DFT results

Ca3Au2Zn2Sb4 (P-3m1), lutetium substitutional on calcium (Lu_Ca) (12-fold site), 1 in 9
functional: r2SCAN
substitution energy E_sub: 1.17 eV

TaVFe4 (F-43m), Mn substituting for Fe, 1 in 16
functional: r2SCAN
remark: doubtful: the cell isn't fully relaxed
substitution energy E_sub: 0.30 eV

TiNbCo6 (P-6m2), tin substitutional on niobium (Sn_Nb), 1 in 6
functional: optPBE-vdW
remark: doubtful: it includes the strain energy of another functional's geometry
substitution energy E_sub: 1.73 eV

MgZr2N3 (Pnma), tin substitutional on magnesium (Sn_Mg), 1 in 8
functional: TM
remark: doubtful: it includes the strain energy of another functional's geometry
substitution energy E_sub: 3.72 eV

NbW3S7Se (Cm), antimony substitutional on sulfur (Sb_S) (site 4 of 7), 1 in 14
functional: rVV10
substitution energy E_sub: 2.54 eV

Mg2Cd3S3Te2 (Cm), antimony substitutional on sulfur (Sb_S) (site 2 of 3), 1 in 9
functional: LDA
remark: doubtful: it includes the strain energy of another functional's geometry
substitution energy E_sub: 2.13 eV

TiIr7 (Fm-3m), gold substitutional on iridium (Au_Ir) (next to 10 Ir and 2 Ti), 1 in 28
functional: PET-OMat-S (machine-learned potential)
substitution energy E_sub: 1.14 eV

Y6SiS5 (C2/m), indium substitutional on yttrium (In_Y) (site 1 of 2), 1 in 18
functional: MACE-MPA-0 (machine-learned potential)
substitution energy E_sub: 3.10 eV

TiMoCoAl (F-43m), iron substitutional on molybdenum (Fe_Mo), 1 in 8
functional: PET-OMat-S (machine-learned potential)
substitution energy E_sub: -0.84 eV

CaCo2P2 (P3221), Ru substituting for Co (site 2 of 2), 1 in 12
functional: HSE06
remark: doubtful: it includes the strain energy of another functional's geometry
substitution energy E_sub: -0.42 eV

K4PtP2 (R-3m), strontium substitutional on potassium (Sr_K) (6-fold site), 1 in 16
functional: HSE06
remark: doubtful: a missing or small moment may come from starting with too little spin, or none
substitution energy E_sub: -1.36 eV

HfAsO4F (C2/m), selenium substitutional on oxygen (Se_O) (site 1 of 3), 1 in 16
functional: PBEsol
substitution energy E_sub: 3.28 eV